Simulation summary

When BaMg2In2 (#123) is calculated with DFT (r2SCAN), the interband contribution to ε2 at 0.5 eV is 49, the interband contribution to ε2 at 0.75 eV is 39, the interband contribution to ε2 at 1 eV is 22, the interband contribution to ε2 at 1.25 eV is 24, the interband contribution to ε2 at 1.5 eV is 22 and the interband contribution to ε2 at 2 eV is 12. When La2Pd4BiAs3 (#115) is calculated with DFT (r2SCAN), the interband contribution to ε2 at 0.5 eV is 53, the interband contribution to ε2 at 0.75 eV is 38, the interband contribution to ε2 at 1 eV is 28, the interband contribution to ε2 at 1.25 eV is 21, the interband contribution to ε2 at 1.5 eV is 15 and the interband contribution to ε2 at 2 eV is 15. When Mg2Au4Zn (#12) is calculated with DFT (r2SCAN), the interband contribution to ε2 at 0.5 eV is 92, the interband contribution to ε2 at 0.75 eV is 53, the interband contribution to ε2 at 1 eV is 33, the interband contribution to ε2 at 1.25 eV is 28, the interband contribution to ε2 at 1.5 eV is 21 and the interband contribution to ε2 at 2 eV is 11. We ran r2SCAN+rVV10 on AgSn4Se8 (R-3m) and found that its interband contribution to ε2 at 3 eV is 6.1 and its interband contribution to ε2 at 5 eV is 12. When Sr2Pd2Au15 (R-3m) is calculated with DFT (r2SCAN), the interband contribution to ε2 at 3 eV is 9.4 and the interband contribution to ε2 at 5 eV is 4.2. When BaMgAu2 (#62) is calculated with DFT (r2SCAN), the interband contribution to ε2 at 0.5 eV is 64, the interband contribution to ε2 at 0.75 eV is 44, the interband contribution to ε2 at 1 eV is 31, the interband contribution to ε2 at 1.25 eV is 25, the interband contribution to ε2 at 1.5 eV is 21 and the interband contribution to ε2 at 2 eV is 11. When CaIrIn5 (#123) is calculated with DFT (r2SCAN), the interband contribution to ε2 at 3 eV is 10 and the interband contribution to ε2 at 5 eV is 5.7. We ran DFT (r2SCAN) on SrPdCuGa2 (#129) and found that its interband contribution to ε2 at 0.5 eV is 57, its interband contribution to ε2 at 0.75 eV is 54, its interband contribution to ε2 at 1 eV is 39, its interband contribution to ε2 at 1.25 eV is 30, its interband contribution to ε2 at 1.5 eV is 25 and its interband contribution to ε2 at 2 eV is 12. We ran DFT (r2SCAN) on Cu4Au3 (#71) and found that its interband contribution to ε2 at 0.5 eV is 84, its interband contribution to ε2 at 0.75 eV is 33, its interband contribution to ε2 at 1 eV is 14, its interband contribution to ε2 at 1.25 eV is 6.1, its interband contribution to ε2 at 1.5 eV is 3.3 and its interband contribution to ε2 at 2 eV is 8.2. When Zr6CoSb2 (#189) is calculated with DFT (r2SCAN), the interband contribution to ε2 at 3 eV is 14 and the interband contribution to ε2 at 5 eV is 10. We ran DFT (r2SCAN) on Ca3Mg2Zn (P4/mmm) and found that its interband contribution to ε2 at 3 eV is 5.2 and its interband contribution to ε2 at 5 eV is 2.4. We ran DFT (r2SCAN) on ZrRh4Al3 (#166) and found that its interband contribution to ε2 at 0.5 eV is 35, its interband contribution to ε2 at 0.75 eV is 24, its interband contribution to ε2 at 1 eV is 20, its interband contribution to ε2 at 1.25 eV is 18, its interband contribution to ε2 at 1.5 eV is 16 and its interband contribution to ε2 at 2 eV is 18. When Nb4C3 (R3m) is calculated with DFT (r2SCAN), the interband contribution to ε2 at 0.5 eV is 80, the interband contribution to ε2 at 0.75 eV is 51, the interband contribution to ε2 at 1 eV is 39, the interband contribution to ε2 at 1.25 eV is 36, the interband contribution to ε2 at 1.5 eV is 36 and the interband contribution to ε2 at 2 eV is 23. When fcc hafnium metal is calculated with DFT (r2SCAN), the interband contribution to ε2 at 3 eV is 12 and the interband contribution to ε2 at 5 eV is 10. When BaAgO2 (Cmcm) is calculated with DFT (r2SCAN), the interband contribution to ε2 at 0.5 eV is 0.25, the interband contribution to ε2 at 0.75 eV is 0.00, the interband contribution to ε2 at 1 eV is 0.00, the interband contribution to ε2 at 1.25 eV is 0.00, the interband contribution to ε2 at 1.5 eV is 0.04 and the interband contribution to ε2 at 2 eV is 0.88. When Ni2AgSi4 (R-3m) is calculated with DFT (r2SCAN), the interband contribution to ε2 at 0.5 eV is 23, the interband contribution to ε2 at 0.75 eV is 17, the interband contribution to ε2 at 1 eV is 14, the interband contribution to ε2 at 1.25 eV is 15, the interband contribution to ε2 at 1.5 eV is 14 and the interband contribution to ε2 at 2 eV is 16.